DFT results

Calculations on cubic Pd<sub>3</sub>V (space group Pm-3m, no. 221) with DFT-PBEsol yield a lattice constant a of 3.838 Å.